Task: estimate the rVV10 result for VZrS3Te (P3m1) (on the lattice of HfZrS3Te).
Answer: net spin moment 0.2 μB/atom

Task: estimate the HISS result for AlGa2Sb3 (Cmc2_1).
Answer: computed electronic band gap 1.2 eV